Computed values

- GaAs, pair made of an As-on-Ga antisite and a Ga-on-As antisite, charge -1, spin 1/2, about C3v symmetry, nucleus: Ga with 4 As at 2.45 to 2.46 Å, 6.11 Å from the atom with the most spin, mean of 6 alike: r²SCAN on HSE06 geometries (remark: this charge is never the stable one; the isotropic part lacks core polarization; in a test radical the isotropic part was over 25% off the all-electron value) isotropic ⁶⁹Ga hyperfine coupling a 73.4 MHz, axial ⁶⁹Ga hyperfine coupling b (A∥ = a + 2b) 1.81 MHz
- GaN, pair made of a Cd dopant on a Ga site and an In dopant on a Ga site, charge 0, spin 1/2, about Cs symmetry, nucleus: Ga with 4 N at 1.93 to 1.95 Å, 1.94 Å from the atom with the most spin: r²SCAN on HSE06 geometries (remark: the isotropic part lacks core polarization; in a test radical the isotropic part was over 25% off the all-electron value) isotropic ⁶⁹Ga hyperfine coupling a -61.7 MHz, axial ⁶⁹Ga hyperfine coupling b (A∥ = a + 2b) -1.28 MHz
- monoclinic Ga₂O₃, S dopant on an O site, charge +3, spin 1/2, on the O site with 3 Ga at a mean 1.91 Å, about C1 symmetry, nucleus: Ga with 5 O at 1.88 to 2.03 Å, 2.92 Å from the atom with the most spin: r²SCAN on HSE06 geometries (remark: this charge is never the stable one; the isotropic part lacks core polarization; in a test radical the isotropic part was over 25% off the all-electron value) isotropic ⁶⁹Ga hyperfine coupling a -18.7 MHz, axial ⁶⁹Ga hyperfine coupling b (A∥ = a + 2b) 1.04 MHz
- GaP, pair made of a N dopant on a P site and a S dopant on a P site, charge 0, spin 1/2, about Cs symmetry, nucleus: Ga with 4 P at 2.36 to 2.37 Å, 7.33 Å from the atom with the most spin: PBEsol on HSE06 geometries (remark: this charge is never the stable one; rough, as it's sensitive to the k-mesh; the isotropic part lacks core polarization) isotropic ⁶⁹Ga hyperfine coupling a 103 MHz, axial ⁶⁹Ga hyperfine coupling b (A∥ = a + 2b) 2.11 MHz